Calculated properties

Task: estimate the r²SCAN+rVV10 shifted to the HSE06 gap result for TlGeClF2 (P21/m).
Answer: n(589 nm) nearly ⊥ ab 1.89, refractive index at 589 nm for light polarized along b 1.94 and RI at 589 nm (vibration direction 7° from a) 2.13

Task: estimate the r²SCAN+rVV10 result for Cs4CeY3Se8 (R-3m, #166).
Answer: heat of formation -2.0 eV atom⁻¹

Q: What does r2SCAN meta-GGA give for Hf11Ga10 (I4/mmm)?
A: The reflectance (λ = 450 nm) is 47 %, the reflectance (λ = 550 nm) is 54 %, the reflectance (λ = 633 nm) is 55 % and the reflectance (λ = 650 nm) is 55 %.

Task: estimate the r2SCAN meta-GGA result for SrCuAu4In2 (R-3m, #166).
Answer: ε″ (interband, 3 eV) 8.5 and ε″ (interband, 5 eV) 4.5

Q: What does r2SCAN meta-GGA give for WMnAl2 (P4mm, #99)?
A: The calculated bandgap energy is 0.0 eV.

Q: What does r2SCAN meta-GGA give for Ba2RuO3 (Immm)?
A: The mean Bader effective charge QB of Ba is 1.48 e, the mean Bader effective charge QB of Ru is 0.90 e and the mean Bader effective charge QB of O is -1.29 e.

Q: What does r2SCAN meta-GGA give for Ba2RhPdIn4 (Amm2)?
A: The G is 23.0 GPa, the Young's modulus E is 58.8 GPa, the ν is 0.28, the theoretical density is 7.34 g/cm3, the bulk modulus is 39.0 GPa and the elastic anisotropy (universal index) is 1.3.

Task: estimate the r²SCAN shifted to the HSE06 gap result for Ba3Yb2O5Te (P4/mmm, #123).
Answer: direct absorption onset at α = 1 μm⁻¹ 3.01 eV, calculated energy difference ΔE (absorption onset minus band gap) 0.00 eV, direct absorption onset at α = 10 μm⁻¹ 3.01 eV, direct optical absorption coefficient α at λ = 589 nm 0.00 per μm and ideal solar conversion efficiency of a 0.5 micron thick PV cell without phonon-assisted absorption 4.5 %